Crystal  Symmetry  System  Functional  Remark  Result
Ba₂N  No. 166  neutral V_Ba defect, simulation box of 36 atoms  PBEsol  -  average displacement of first-nearest-neighbor atoms away from the defect site 0.408 Å; displacement d_max of the most displaced host atom 0.433 Å
PtNiSi₂  No. 31  (100)-oriented surface, thickness t = 3.5 Å  PBEsol  -  specific surface energy 1.87 J/m²
GeSi₂C₂Sn  No. 156  -  MACE-MPA-0 (machine-learned potential)  without LO-TO splitting  ω_max(Γ) 726 cm-1
LaScO₃  No. 194  (101̄0)-oriented surface, thickness t = 6.5 Å  PBEsol  -  VBM depth below vacuum 5.65 eV
GaTe  -  neutral V_Te defect in a sheet, 36-atom supercell, Ga-rich conditions  WC  doubtful: it includes the strain energy of another functional's geometry  formation energy E_f 1.74 eV
HfTa₄C₅  No. 12  -  PBEsol  -  near-Fermi-level density of states (DOS, window half-width ≈ 0.2 eV) 0.277 states/eV per atom
SrCd₂Sb₂  -  slab model of the (112̄0) surface, roughly 9 Å in thickness, outermost Sb sites occupied by As  PBEsol  -  VBM depth below vacuum 3.77 eV
In₂NP  No. 160  neutral V_In defect (next to 4 P), simulation box of 32 atoms  PBE  -  average displacement of first-nearest-neighbor atoms away from the defect site -0.415 Å; displacement d_max of the most displaced host atom 0.477 Å
CuPt-ordered In₀.₅Ga₀.₅Sb  -  (112̄0)-oriented surface, thickness t = 4.5 Å  PBEsol  -  conduction band minimum below the vacuum level 3.83 eV
NiCuAl  No. 44  neutral Al_Cu defect, 27-atom supercell, elemental reference states  PET-OMAD-S (machine-learned potential)  -  formation energy E_f -0.57 eV
Ta3CN2  Amm2  (010) surface, 13.8 Å film  RPBE  doubtful: it includes the strain energy of another functional's geometry  specific surface energy 2.95 J/m²
GeSiCSn  No. 156  (112̄0)-oriented surface, thickness t = 3.7 Å  PBEsol  -  conduction band minimum below the vacuum level 4.09 eV
Cd₃SeTe₂  No. 44  (010)-oriented surface, thickness t = 13.5 Å  HSE06@PBE  -  computed bandgap 1.73 eV
HfPdBi  No. 107  neutral Bi_Hf defect, simulation box of 27 atoms  PBE  -  average displacement of first-nearest-neighbor atoms away from the defect site 0.261 Å; displacement d_max of the most displaced host atom 0.261 Å
InGa₂N₃  No. 36  (100)-oriented surface, thickness t = 9.9 Å  PBE+D3(BJ)  -  VBM depth below vacuum 6.05 eV
MgSi  No. 2  -  PBE  -  near-Fermi-level density of states (DOS, window half-width ≈ 0.4 eV) 0.261 states/eV per atom
Lu₂Pd₂In  No. 127  (100)-oriented surface, thickness t = 3.8 Å  PBEsol  -  E_vac − EF 3.35 eV
SnSi₂Ge₃  No. 119  (100)-oriented surface, H-passivated thin film, t = 8.2 Å  PBEsol  -  VBM depth below vacuum 4.39 eV
CuAu-I Al₀.₅Ga₀.₅As  -  -  HSE06  -  computed bandgap 1.69 eV
Na₂Li₂Se₃S  No. 156  -  PBE+D3(BJ)  doubtful: it includes the strain energy of another functional's geometry  mixing enthalpy with respect to P3m1 NaLiS₂ and P3m1 NaLiSe₂ 17.72 meV atom⁻¹
Mg₄SiGe₃N₈  No. 1  -  PET-OMat-S (machine-learned potential)  -  polycrystalline transverse sound velocity 4.738 km/s; θD from the mean sound velocity 688.5 K
K  -  (001) film, about 8 Å thick  PW91  -  E_vac − EF 2.14 eV
Nb2AsP  Imm2  (010) surface, 6.8 Å film  SevenNet-0 (machine-learned potential)  -  specific surface energy 1.91 J/m²
ordered Ge₀.₅Si₀.₅O₂  No. 14  -  PBE  -  computed bandgap 2.56 eV
GaAl₂N₃  No. 164  (112̄0)-oriented surface, thickness t = 7.3 Å  PET-OMAD-S (machine-learned potential)  -  specific surface energy 2.81 J/m²
Mg₃Cu₃As₄  No. 215  neutral Mg_Cu defect, simulation box of 40 atoms  PBE  -  near-Fermi-level density of states (DOS, window half-width ≈ 0.4 eV) 0.429 states/eV per atom
TiTaO₄  No. 65  (010)-oriented surface, thickness t = 6.7 Å  r2SCAN+rVV10  -  near-Fermi-level density of states (DOS, window half-width ≈ 0.2 eV) 0.212 states/eV per atom; electron spin polarization in an energy window around EF 90.52 %; maximum atom-resolved spin moment 0.801 Bohr magnetons
orthorhombic CrAs  -  (010)-oriented surface, thickness t = 5.4 Å  PBE  -  net magnetic moment μ 1.41 μB/atom
SnGeSb₄Te₈  No. 10  -  r2SCAN  doubtful: the gap is so narrow that the bands may be inverted  harmonic mean of the directional hole effective masses 0.037 m_e
Ta₂WMoS₈  No. 8  -  PBE+D3(BJ)  -  mean W–neighbor distance (6 nearest neighbors) 2.416 Å; mean Ta–neighbor distance (6 nearest neighbors) 2.447 Å
beta-NaFeO2-type MgSiN₂  -  (010)-oriented surface, thickness t = 16.2 Å  PBE  -  conduction band minimum below the vacuum level 2.47 eV
YFe2Si2  I4/mmm  (100) surface, 3.9 Å film  PBEsol  doubtful  E_vac − EF 4.37 eV